First-principles data

the reaction NH3* → NH2* + H* on Ru(0001) precovered with 1.9 (MeCp) per nm², 1.59 nm² cell by rev-vdW-DF2 → length of the breaking N-H bond in the transition state 1.54 angstrom, imaginary frequency of the transition state (magnitude, rigid slab) 1159 1/cm, net atomic Bader charges summed over the adsorbate in the transition state -0.29 e, zero-point energy correction to the forward activation energy -0.25 eV
reaction Mo((CH3)3CNH)((CH3)3CN)N* → Mo((CH3)3CN)2N* + H* on Mo/N-terminated β-Mo2N(001) by rev-vdW-DF2 (remark: the program warned about an electronic state; the barrier may be far too high, as the path may not begin at the reactant's lowest pose) → length of the breaking N-H bond in the transition state 1.45 angstrom, imaginary frequency of the transition state (magnitude, rigid slab) 1221 1/cm, net atomic Bader charges summed over the adsorbate in the transition state -1.46 e, zero-point energy correction to the forward activation energy -0.20 eV
the reaction NH2* → NH* + H* on Rh(100) by rev-vdW-DF2 → length of the breaking N-H bond in the transition state 1.56 angstrom, imaginary frequency of the transition state (magnitude, rigid slab) 1015 1/cm, net atomic Bader charges summed over the adsorbate in the transition state -0.44 e, zero-point energy correction to the forward activation energy -0.23 eV